DFT results

DFT (r2SCAN) predicts that Ge8Mg3Zn (space group R-3m) has a lowest zone-center optical phonon frequency (negative if imaginary) of -66.05 cm^-1. DFT (r2SCAN) predicts that GaIn3N3Sb (space group Pmm2) has a lowest zone-center optical phonon frequency (negative if imaginary) of 45.02 cm^-1. DFT (r2SCAN) predicts that Cl6NiPd (space group R-3) (remark: not the ground state) has a lowest zone-center optical phonon frequency (negative if imaginary) of 102.5 cm^-1. DFT (LDA) predicts that Ca2P2SSr2 (space group I4/mmm) has a lowest zone-center optical phonon frequency (negative if imaginary) of -65.89 cm^-1.